C11H13CuN5O4 (space group P-1) by r2SCAN+rVV10 -> E_form -0.32 eV atom⁻¹
intermetallic Y2PdIn3 (space group Pmm2, No. 25) by r2SCAN -> DOS(EF) 0.52 per eV per atom